Within PBE, orthorhombic ordered Sn₀.₂Si₀.₈C (No. 44) is found to have a lattice constant a of 3.189 Å, a lattice constant b of 16.02 Å, a lattice constant c of 4.520 Å, a density of 4.188 g/cm³ and a mean distance to the nearest neighbour of 1.918 Å.